{"compound": "HfZrTi2N4", "space_group": "Cm", "system": "1 + 1 superlattice", "method": "MACE-MPA-0 (machine-learned potential)", "Voigt–Reuss–Hill shear modulus [GPa]": 128.3, "Hill-averaged Young's modulus [GPa]": 328.4, "Γ-point frequency of the computational cell's topmost phonon branch [cm^-1]": 580.9, "ν (Hill average)": 0.280, "vL (polycrystal) [km/s]": 7.226, "vt (polycrystal) [km/s]": 3.996}
{"compound": "VTeSe", "system": "2D sheet, parallel bilayer, Se-on-Te stacking", "method": "vdW-DF", "maximum atom-resolved spin moment [Bohr magnetons]": 0.981}
{"compound": "tetragonal Mg2SeS", "space_group": "P4/mmm", "system": "3/3 superlattice", "method": "PBE", "volume per atom [Å³/atom]": 20}
{"compound": "tetragonal Mg2TeSe", "space_group": "P4/mmm", "system": "1/1 superlattice", "method": "PBE", "remark": "doubtful", "⟨ε∞⟩": 7.740, "long-wavelength index of refraction (isotropic average)": 2.782}
{"compound": "trigonal Mo4S3Se4Te", "space_group": "P3m1", "method": "GFN1-xTB (tight binding)", "remark": "doubtful: it relaxed to a cell whose proportions differ from the given one's by over 8%", "calculated bandgap energy [eV]": 0.1}
{"compound": "GaSe", "system": "2D sheet, bilayer, one layer rotated by 180°, Se directly above Se", "method": "PBE+D3(BJ)", "E_vac − E_VBM [eV]": 5.6}
{"compound": "orthorhombic Nb2CaBaO6", "space_group": "Amm2", "method": "PBE", "volume per atom [Å³/atom]": 14}
{"compound": "hexagonal Sn2Cu3Mn3", "space_group": "P-6m2", "system": "1/1 superlattice", "method": "PBE", "volume per atom [Å³/atom]": 15}
{"compound": "orthorhombic W2FeMnSi4", "space_group": "Pmm2", "system": "1/1 superlattice", "method": "RPBE", "remark": "doubtful: it includes the strain energy of another functional's geometry", "formation energy from the elements [eV per atom]": 0.0}
{"compound": "Al2CuS4", "system": "2D sheet", "method": "LDA", "DOS within ~0.2 eV of EF [states/eV per atom]": 0.361}
{"compound": "orthorhombic Zn4ThLa", "space_group": "Pmmm", "system": "1/1 superlattice", "method": "r²SCAN", "DOS within ~0.4 eV of EF [states/eV per atom]": 0.876}
{"compound": "rhombohedral B2NP", "space_group": "R3m", "method": "LDA", "volume per atom [Å³/atom]": 9}